First-principles data

Compound	Symmetry	System	Theory	Result
orthorhombic Sr2Fe3O3Se2	Pbam, #55	at 300 K	r²SCAN	cubic anharmonic force as a percentage of the harmonic force at classical thermal displacements 20; percentage of the inverse lifetime of heat-carrying phonons due to four-phonon collisions 16; percentage contribution of tunneling to thermal conductivity 15
orthorhombic PdGeS	Pca2_1, #29	at 600 K	r²SCAN	cubic anharmonic force as a percentage of the harmonic force at classical thermal displacements 21; percentage of the inverse lifetime of heat-carrying phonons due to four-phonon collisions 6; percentage contribution of tunneling to thermal conductivity 1
orthorhombic BaPdSe2	Cmcm, #63	at 300 K	r2SCAN+rVV10	cubic anharmonic force as a percentage of the harmonic force at classical thermal displacements 22; percentage of the inverse lifetime of heat-carrying phonons due to four-phonon collisions 16; percentage contribution of tunneling to thermal conductivity 6
brannerite-type CoV2O6	-	at 300 K	r2SCAN+U	cubic anharmonic force as a percentage of the harmonic force at classical thermal displacements 15; percentage of the inverse lifetime of heat-carrying phonons due to four-phonon collisions 9; percentage contribution of tunneling to thermal conductivity 10
SrAl2Se2S2	Cccm	at 300 K	r2SCAN+rVV10	cubic anharmonic force as a percentage of the harmonic force at classical thermal displacements 17; percentage of the inverse lifetime of heat-carrying phonons due to four-phonon collisions 7; percentage contribution of tunneling to thermal conductivity 5
orthorhombic Ba2Sn	Pnma, #62	at 600 K	r²SCAN	cubic anharmonic force as a percentage of the harmonic force at classical thermal displacements 30; percentage of the inverse lifetime of heat-carrying phonons due to four-phonon collisions 17; percentage contribution of tunneling to thermal conductivity 31
orthorhombic CoIn2TeO8	Cmmm, #65	at 600 K	r2SCAN+U	cubic anharmonic force as a percentage of the harmonic force at classical thermal displacements 22; percentage of the inverse lifetime of heat-carrying phonons due to four-phonon collisions 11; percentage contribution of tunneling to thermal conductivity 15
sulvanite-type Cu3TaS4	-	at 300 K	r²SCAN	cubic anharmonic force as a percentage of the harmonic force at classical thermal displacements 18; percentage of the inverse lifetime of heat-carrying phonons due to four-phonon collisions 11; percentage contribution of tunneling to thermal conductivity 2
cubic Sr4Al6O12Se	I-43m, #217	at 300 K	r²SCAN	cubic anharmonic force as a percentage of the harmonic force at classical thermal displacements 15; percentage of the inverse lifetime of heat-carrying phonons due to four-phonon collisions 22; percentage contribution of tunneling to thermal conductivity 29
orthorhombic YGe2	Cmmm, #65	at 300 K	r²SCAN	cubic anharmonic force as a percentage of the harmonic force at classical thermal displacements 21; percentage of the inverse lifetime of heat-carrying phonons due to four-phonon collisions 11; percentage contribution of tunneling to thermal conductivity 19
rhombohedral BaZn2(AsO4)2	R-3, #148	at 600 K	r²SCAN	cubic anharmonic force as a percentage of the harmonic force at classical thermal displacements 23; percentage of the inverse lifetime of heat-carrying phonons due to four-phonon collisions 20; percentage contribution of tunneling to thermal conductivity 37
rhombohedral Sr3MgPtO6	R-3c, #167	at 600 K	r²SCAN	cubic anharmonic force as a percentage of the harmonic force at classical thermal displacements 21; percentage of the inverse lifetime of heat-carrying phonons due to four-phonon collisions 10; percentage contribution of tunneling to thermal conductivity 20
monoclinic CrSbO5	C2/c, #15	at 300 K	r2SCAN+U	cubic anharmonic force as a percentage of the harmonic force at classical thermal displacements 16; percentage of the inverse lifetime of heat-carrying phonons due to four-phonon collisions 13; percentage contribution of tunneling to thermal conductivity 3
triclinic Nb2Se9	P-1, #2	at 300 K	r2SCAN+rVV10	cubic anharmonic force as a percentage of the harmonic force at classical thermal displacements 16; percentage of the inverse lifetime of heat-carrying phonons due to four-phonon collisions 18; percentage contribution of tunneling to thermal conductivity 10
tetragonal VPt8	I4/mmm, #139	at 300 K	r²SCAN	cubic anharmonic force as a percentage of the harmonic force at classical thermal displacements 16; percentage of the inverse lifetime of heat-carrying phonons due to four-phonon collisions 6
monoclinic TaVO4	P2/c, #13	at 300 K	r2SCAN+U	cubic anharmonic force as a percentage of the harmonic force at classical thermal displacements 15; percentage of the inverse lifetime of heat-carrying phonons due to four-phonon collisions 3; percentage contribution of tunneling to thermal conductivity 3
tetragonal Th2N2Te	I4/mmm, #139	at 300 K	r²SCAN	cubic anharmonic force as a percentage of the harmonic force at classical thermal displacements 12; percentage of the inverse lifetime of heat-carrying phonons due to four-phonon collisions 14; percentage contribution of tunneling to thermal conductivity 1
K4Y3SbSe8	R-3m	at 600 K	r2SCAN+rVV10	cubic anharmonic force as a percentage of the harmonic force at classical thermal displacements 27; percentage of the inverse lifetime of heat-carrying phonons due to four-phonon collisions 17
orthorhombic NbPt2	Immm, #71	at 600 K	r²SCAN	cubic anharmonic force as a percentage of the harmonic force at classical thermal displacements 21; percentage of the inverse lifetime of heat-carrying phonons due to four-phonon collisions 16; percentage contribution of tunneling to thermal conductivity 2
δ-Y2Si2O7	Pnma, #62	at 300 K	r²SCAN	cubic anharmonic force as a percentage of the harmonic force at classical thermal displacements 13; percentage of the inverse lifetime of heat-carrying phonons due to four-phonon collisions 3; percentage contribution of tunneling to thermal conductivity 8
rhombohedral SnGeO3	R-3, #148	at 600 K	r2SCAN+rVV10	cubic anharmonic force as a percentage of the harmonic force at classical thermal displacements 19; percentage of the inverse lifetime of heat-carrying phonons due to four-phonon collisions 5; percentage contribution of tunneling to thermal conductivity 4
Ag2InGaTe4	I-42m	at 300 K	r2SCAN+rVV10	cubic anharmonic force as a percentage of the harmonic force at classical thermal displacements 23; percentage of the inverse lifetime of heat-carrying phonons due to four-phonon collisions 30; percentage contribution of tunneling to thermal conductivity 7
trirutile Ta2VO6	-	at 600 K	r2SCAN+U	cubic anharmonic force as a percentage of the harmonic force at classical thermal displacements 22; percentage of the inverse lifetime of heat-carrying phonons due to four-phonon collisions 19; percentage contribution of tunneling to thermal conductivity 16
monoclinic AgMgP2O7	C2, #5	at 300 K	r²SCAN	cubic anharmonic force as a percentage of the harmonic force at classical thermal displacements 13; percentage of the inverse lifetime of heat-carrying phonons due to four-phonon collisions 18; percentage contribution of tunneling to thermal conductivity 10
RbGdW2O8	C2/c	at 300 K	r²SCAN	cubic anharmonic force as a percentage of the harmonic force at classical thermal displacements 15; percentage of the inverse lifetime of heat-carrying phonons due to four-phonon collisions 7; percentage contribution of tunneling to thermal conductivity 10
triclinic Na2CaP2O7	P-1, #2	at 300 K	r²SCAN	cubic anharmonic force as a percentage of the harmonic force at classical thermal displacements 14; percentage of the inverse lifetime of heat-carrying phonons due to four-phonon collisions 22; percentage contribution of tunneling to thermal conductivity 36
BaAgP	P63/mmc	at 600 K	r2SCAN+rVV10	cubic anharmonic force as a percentage of the harmonic force at classical thermal displacements 29; percentage of the inverse lifetime of heat-carrying phonons due to four-phonon collisions 20; percentage contribution of tunneling to thermal conductivity 5
C54 TiSi2	Fddd, #70	at 600 K	r²SCAN	cubic anharmonic force as a percentage of the harmonic force at classical thermal displacements 20; percentage of the inverse lifetime of heat-carrying phonons due to four-phonon collisions 24; percentage contribution of tunneling to thermal conductivity 2
tetragonal MnHf(AsO4)2	I-4m2, #119	at 300 K	r2SCAN+U	cubic anharmonic force as a percentage of the harmonic force at classical thermal displacements 15; percentage of the inverse lifetime of heat-carrying phonons due to four-phonon collisions 6; percentage contribution of tunneling to thermal conductivity 5
double perovskite LiLa2NbO6	-	at 300 K	r²SCAN	cubic anharmonic force as a percentage of the harmonic force at classical thermal displacements 15; percentage of the inverse lifetime of heat-carrying phonons due to four-phonon collisions 8; percentage contribution of tunneling to thermal conductivity 25
cubic MgTiIrAl	F-43m, #216	at 600 K	r²SCAN	cubic anharmonic force as a percentage of the harmonic force at classical thermal displacements 16; percentage of the inverse lifetime of heat-carrying phonons due to four-phonon collisions 6; percentage contribution of tunneling to thermal conductivity 5
Na3AgO2	Ibam	at 300 K	r²SCAN	cubic anharmonic force as a percentage of the harmonic force at classical thermal displacements 24; percentage of the inverse lifetime of heat-carrying phonons due to four-phonon collisions 8; percentage contribution of tunneling to thermal conductivity 8